compound; space group; case; functional; result
CaMgAg₅; I4̄m2, no. 119; Cd_Mg defect, site fraction 1/4; r²SCAN-L; density of states within about 0.4 eV of the Fermi level 0.359 states/eV per atom
Ba2YZrO6; C2/m; neutral O vacancy (5-fold site), 30-atom cell; r2SCAN meta-GGA; density of states within about 0.4 eV of the Fermi level 0.640 states/eV per atom
Y₂MnSi₂; C2/m, no. 12; V_Si⁰ defect (next to 3 Mn, 1 Si and 5 Y), 30 atoms per supercell; HSE06 hybrid DFT; "density of states within about 0.4 eV of the Fermi level 0.364 states/eV per atom; spin polarisation near the Fermi level -5.45 %; net spin moment of the cell 0.102 μB; largest spin moment on one atom 4.007 μB"
In₈As₃Sb₅; P1̄, no. 2; Te_Sb defect (site 3 of 3), 10% Te doping; DFT (PBEsol); density of states within about 0.4 eV of the Fermi level 0.517 states/eV per atom
Ti₅Ga₂Sn; Fmmm, no. 69; Sb_Sn defect, site fraction 1/4; r2SCAN meta-GGA; density of states within about 0.4 eV of the Fermi level 1.167 states/eV per atom
ZrTiNb₂N₄; P3m1, no. 156; -; WC; density of states within about 0.4 eV of the Fermi level 0.337 states/eV per atom
CrMo₂CN₂; P6̄m2, no. 187; P_N defect, site fraction 1/8; r2SCAN meta-GGA; "density of states within about 0.4 eV of the Fermi level 0.377 states/eV per atom; spin polarisation near the Fermi level 32.67 %; net spin moment of the cell 6.674 μB; largest spin moment on one atom 2.222 μB"
Y₅Te; P4/mmm, no. 123; P_Te defect, site fraction 1/4; OFR2; density of states within about 0.4 eV of the Fermi level 1.343 states/eV per atom